Calculated properties

PoTe$_3$Cl$_4$ (Cm); optPBE-vdW; computed energy gap: 0.7 eV
Cs$_2$I$_2$S$_5$O (Cm); DFT (r2SCAN); electron effective mass: 0.39 m0
KFeF$_6$ (R$\bar{3}$m); B3LYP; elastic stiffness constant C$_{44}$: 5.98 GPa; maximum local spin moment: 2.534 μB; isotropic Poisson ratio (VRH): 0.337; polycrystalline longitudinal sound velocity: 2.804 km/s; transverse wave speed c$_T$ in a polycrystalline solid: 1.390 km/s; Debye temperature from elastic wave velocities: 187.8 K
ZnSnBi2 (I-42d); vdW-DF-cx; electronic DOS in a window of about ±0.2 eV centered on the Fermi energy: 0.110 states/eV per atom
NbO-type tungsten mononitride, under biaxial strain of +2% in the (001) plane; MACE-MPA-0 (machine-learned potential); E$_{strain}$: 15.77 meV/atom; ⟨σ$_∥$⟩ (tension positive): 10.48 GPa
KYIn$_2$I$_5$Cl (P1); PET-MAD-S 1.6 (machine-learned potential); ΔH$_f$: -1.4 eV per atom
Mg$_4$IrCu (I422), under 7.5 GPa pressure; HISS; lowest q = 0 optical phonon frequency ν$_{opt}$ (minus sign if imaginary): 124.3 1/cm
Cu2InBS4 (I-4); DD-r2SCANH; computed energy gap: 2.5 eV